compound	system	method	remark	result
bare TiN(100)	Al atom (bonded to O and 2 C, and to N of the surface) of intact adsorbed AlMe2(OiPr), coverage 0.86 per nm²	RPBE ΔSCF on r²SCAN+rVV10 geometries	not checked against measurements; the hole is probably overscreened in this small cell	core-level Al 2p3/2 binding-energy shift (relative to Al bonded to O and 2 C in gaseous AlMe2(OiPr), after adding the adsorbate-free surface's work function) -2.93 eV
β-Si3N4(0001) with 6.0 NH2/nm² and 6.0 NH/nm²	band of the antisymmetric C-H stretch of CH3 bonded to Si (4 modes per cell) at the reacting site after the step N-H* + SiMe3(NMe2) → N-SiMe2(NMe2)* + CH4, slab model with a cell area of 1.5 nm²	rev-vdW-DF2	not checked against measurements; the product may have lower forms	out-of-plane IR intensity per cell 18 km/mol
gas-phase DEA reaction GeOI + e⁻ → GeI⁻ + O	-	ωB97M-V//ωB97X-D3(BJ)	not checked against measurements	thermochemical threshold E_th(0 K) 2.59 eV
gaseous HfOI	name: iodooxohafnium	ωB97M-V//ωB97X-D3(BJ)	-	E(cation, optimized) − E(cation, neutral geometry) -0.07 eV; energy of the optimised anion relative to the vertically formed anion -0.14 eV
H-covered Si(110) surface, apart from the reacting sites	reaction Ge2H6(g) → GeH3* + GeH3* (dissociative adsorption) at two bonded surface atoms (bare Ge and bare Ge), 1.25 nm² simulation cell	r²SCAN+rVV10	-	zero-point vibrational contribution to the activation energy out of the adsorbed precursor state -0.06 eV; zero-point energy correction to the transition-state energy relative to the separated reactants -0.05 eV; ZPE contribution to the adsorption energy of the precursor state before reaction 0.01 eV
InMe3 adsorbed on fluorinated monoclinic HfO2(-111), with 18.3 F per nm²	associative (non-dissociative) adsorption at 0.76 nm⁻²	r²SCAN+rVV10	partly dissociated, with a bond stretched by over 18%; the surface is metastable, as it has a lower form; at best metastable, as a reacted form is lower in r2SCAN+rVV10; a bond of the surface opens	distortion energy of the surface on adsorption 1.82 eV; adsorbate deformation energy 2.41 eV; adsorbate-surface interaction energy E_int at the adsorbed geometry -5.24 eV; E_ads,nl (nonlocal dispersion part of the adsorption energy) -0.49 eV
amorphous In-Ga-Zn-O (In:Ga:Zn = 10:1:1)	O atom (bonded to 3 In and 1 Ga; 3.31 Å from the defect) at interstitial H (charge +1; as a hydroxyl; nearest metals In at 2.6 Å, In at 2.7 Å, In at 2.7 Å, Ga at 2.9 Å and In at 3.0 Å)	LAK on r²SCAN geometries	such values missed their lab check; a learned potential made the glass; the sign means little, as η is near 1	¹⁷O quadrupole coupling constant (C_Q) -2.06 MHz
gas-phase dissociation BCl2(OMe) → BCl2 + OCH3	-	r²SCAN-D4//ωB97X-D3(BJ)	not checked against measurements	bond dissociation energy at 0 K 5.44 eV